Simulation summary

bare TiN(100) surface, reaction [C4H10N]* + MoO2Cl2 → Cl* + [C4H10N]MoO2Cl* at a full inhibitor layer of butylamine (bound by BuNH2 → C4H10N* + ½ H2; 5.6 per nm²), less one molecule per cell,, surface cell area 1.78 nm², p = 10 Pa by transition-state theory on optB88-vdW//r2SCAN+rVV10 (remark: not checked against measurements; from a constrained structure, not a true saddle; no saddle was found; with estimated vibrations) -> log10 of the site-normalised forward rate (s⁻¹) at 400 °C, reverse step neglected 4.2
W(110) (clean surface), reaction WF6 → WF5* + F* at a full inhibitor layer of bis(dimethylamino)dimethylsilane (bound by SiMe2(NMe2)2 → SiC4H12N* + C2H6N*; 1.3 per nm²), 1.48 nm² surface unit cell by r2SCAN+rVV10 (remark: not checked against measurements; other bonds change too; the inhibitors move aside, over an unknown barrier) -> reaction energy to the adsorbed products, relative to the separated reactants -3.75 eV
amorphous SiO2 surface with an OH density of 4.1 nm⁻², reaction O-H* + AlH3(NMe3) → O-AlH2(NMe3)* + H2 (AlH3(NMe3) = trihydrido(trimethylamine)aluminium), surface cell area 1.45 nm², p = 10 Pa by transition-state theory on optB88-vdW//r2SCAN+rVV10 (remark: not checked against measurements; one patch of a glass that a learned potential made; the slab has a lower form) -> kB T² d ln k_des/dT for the gaseous product at 250 °C 0.01 eV, decadic logarithm of the rate constant for release of the gaseous product from the surface in s⁻¹ at 250 °C 12.4
hydroxylated monoclinic HfO2(-111), with 2.3 terminal OH and 2.3 bridging OH per nm², reaction Ru(tmm)(CO)3 → Ru(tmm)(CO)2* + CO (Ru(tmm)(CO)3 = tricarbonyl(trimethylenemethane)ruthenium) at a full inhibitor layer of (dimethylamino)trimethylsilane (bound by SiMe3(NMe2) + H* → SiC3H9* + C2H7N; 3.1 per nm²), less one molecule per cell,, 1.31 nm² cell, gas at 10 Pa by transition-state theory on ωB97M-V//r2SCAN+rVV10 (remark: not checked against measurements; the reference layer relaxed to a lower form; with estimated vibrations) -> base-10 logarithm of the per-site net rate in s⁻¹ at 150 °C, assuming no competing reactions -22.9, base-10 logarithm of the per-site net rate in s⁻¹ at 250 °C, assuming no competing reactions -18.7, base-10 logarithm of the per-site net rate in s⁻¹ at 350 °C, assuming no competing reactions -15.8
Ru(0001) (clean surface), reaction Co(iPr-amd)2 → Co(iPr-amd)* + iPr-amd* (Co(iPr-amd)2 = bis(N,N'-diisopropylacetamidinato)cobalt), 1.57 nm² surface unit cell by r2SCAN+rVV10 (remark: this method missed its lab check on barriers; a higher saddle may lie on the way; crowded by its periodic images) -> ETS − E(separated reactants) -3.84 eV
bare Cu(111), reaction Ru(tmm)(CO)3 → Ru(tmm)(CO)2* + CO* (Ru(tmm)(CO)3 = tricarbonyl(trimethylenemethane)ruthenium) at a full inhibitor layer of p-toluidine (bound by toluidine → C7H8N* + ½ H2; 4.0 per nm²), less one molecule per cell,, 1.48 nm² cell by rev-vdW-DF2//r2SCAN+rVV10 (remark: not checked against measurements; the inhibitors move aside, over an unknown barrier; the top may be a constrained point on the way into the layer) -> ETS − E(separated reactants) 0.16 eV, TS energy on the inhibited surface relative to that on the uninhibited surface, each at its best site 0.21 eV